Computed values

| formula | symmetry | method | ν_H | longitudinal sound speed in the polycrystalline material [km/s] | transverse elastic wave velocity in the polycrystal [km/s] | θ_D^el [K] |
|---|---|---|---|---|---|---|
| HfCr2 | Fd-3m, no. 227 | HSE06 | 0.357 | 5.293 | 2.493 | 342.9 |